compound; symmetry; method; room-temperature resistivity [μΩ·cm]
YIrAl5; P4/mmm; PBEsol with spin–orbit coupling; 13.0
tetragonal Sc₂TiN₃; I4/mmm; r²SCAN; 19.0